First-principles data

crystal & system & method & remark & result \\
\hline
V_Ga near the Al$_{2}$SiO$_{5}$/GaN(0001) interface & 4.1 Å into GaN from interface 2, N-polarity (000$\bar{1}$) face of GaN touching Al$_{2}$SiO$_{5}$, 4 bonds to N & HSE06 & one site in one model; a metastable level; this method missed its lab check; includes rebonding & vertical level above valence band of GaN (charge +1 to 0) 1.86 eV; relaxation energy after the vertical transition (charge +1 to 0) 0.89 eV; vertical level above valence band of GaN (charge 0 to +1) 0.24 eV; relaxation energy after the vertical transition (charge 0 to +1) 0.73 eV; mass-weighted displacement ΔQ between the charge states (+1/0) 7.5 amu^½ Å \\
a Ga vacancy near the interface of pseudomorphic Al0.5Ga0.5N on GaN(0001) & 1.0 Å into the Al0.5Ga0.5N from interface 2, the N face, (000-1), of GaN against Al0.5Ga0.5N, at a site bonded to 4 N & HSE06 & one site in one model; a metastable level; the defect moves or rebonds away from this site; a broken-symmetry spin state; this method missed its lab check; includes rebonding & vertical level above valence band of GaN (charge +2 to +1) 2.76 eV; relaxation energy after the vertical transition (charge +2 to +1) 2.45 eV; mass-weighted displacement ΔQ between the charge states (+2/+1) 10.8 amu^½ Å \\
H_i near the SiO$_{2}$/GaN(1$\bar{1}$00) interface & d = 0.1 Å from interface 1 into a-SiO$_{2}$, bonding: 1 O (q = +1), 1 Si (q = -1) & HSE06 & one site in one model; one charge is only metastable; the H stays a proton, with its electrons on the stack's own atoms; its depth differs with its charge; this method missed its lab check; includes rebonding & vertical level above valence band of GaN (charge 0 to +1) 0.46 eV; relaxation energy after the vertical transition (charge 0 to +1) 3.01 eV; mass-weighted displacement ΔQ between the charge states (+1/0) 10.5 amu^½ Å \\
near-interface N vacancy in HfO$_{2}$/GaN(0001) & 0.9 Å into GaN from interface 2, N-polarity (000$\bar{1}$) face of GaN touching HfO$_{2}$, 3 bonds to Ga and 1 to Hf & HSE06 & one site in one model; a metastable level; this method missed its lab check; includes rebonding & vertical level above valence band of GaN (charge 0 to +1) 1.66 eV; relaxation energy after the vertical transition (charge 0 to +1) 1.21 eV; mass-weighted displacement ΔQ between the charge states (+1/0) 17.8 amu^½ Å \\